Calculated properties

Al substituting for Co at the Σ3 (112)[1-10] symmetric tilt boundary in fluorite CoSi2, on a Co site at a distance of 1.0 Å from the grain boundary plane, 1 solute atom per 1.04 nm² of boundary / r2SCAN (remark: not checked against measurements; the solute relaxes over 1 Å off that site) / energy of the segregated solute minus that of the solute on a substitutional site in bulk CoSi2 0.49 eV
Si-site Sb at the coincidence heterointerface of CoSi2(111) (Si termination) with TaN(0001) (WC prototype, N termination), solute occupying an Si site 2.0 Å from the interface plane, one per 0.86 nm², surface cells matched 7:12, rotated by 10.9°, TaN strained -2.2% and -2.2% / r2SCAN (remark: not checked against measurements; an idealized interface, with no sites tried inside the TaN; a lower structure may exist; the clean interface may be only metastable) / energy of the segregated solute minus that of the solute on a substitutional site in bulk CoSi2 -0.42 eV